Calculated properties

[r2SCAN+rVV10] AuSi7C8 (P1), pair arrangement: intermediate: calculated largest gap near EF = 1.867 eV, calculated energy separation between the highest filled and lowest empty states = 0.000 eV
[DFT (r2SCAN)] Co2Pd2Ni3 (R3m), substitutional rhodium on the cobalt site (RhCo) (next to 6 Co, 3 Ni and 3 Pd), with 25% rhodium: spin polarization near the Fermi level = -59.61 %, cell spin magnetic moment = 12.3 Bohr magnetons, largest on-site spin moment = 2.099 Bohr magnetons
[SevenNet-l3i5 (machine-learned potential)] Ge9S9AsSe8, freestanding sheet, two solute atoms near each other (remark: doubtful: the cell's symmetry or starting geometry may have kept it from a lower structure): binding energy Eb of the defect pair (negative for attraction) = 0.205 eV
[r2SCAN+rVV10] BaZnSe2 (P42/m), Sb substituting for Zn, 1 in 8 (remark: doubtful: it includes the strain energy of another functional's geometry): substitutional energy = 2.0 eV
[hybrid DFT (HSE06)] Ta5Mo3 (C2/m): DOS near EF (about ±0.2 eV) = 0.649 states/eV per atom
[MACE-MPA-0 (machine-learned potential)] Ta8Nb (I4/mmm): B0 = 196 GPa
[DFT (r2SCAN)] TiI2O7 (Cmc2_1), neutral iodine vacancy (VI), 40-site supercell: cell spin magnetic moment = 1 Bohr magnetons, largest on-site spin moment = 0.331 Bohr magnetons
[DFT (PBEsol)] Fe2Ni12AlGa (I4/mmm): density ρ = 8.807 g/cm3, average nearest-neighbour interatomic distance = 2.452 Å, a = 4.965 Å, unit cell dimension c = 13.96 Å, mean interatomic distance between gallium and its 12 nearest neighbouring atoms = 2.495 Å, mean interatomic distance between aluminum and its 12 nearest neighbouring atoms = 2.495 Å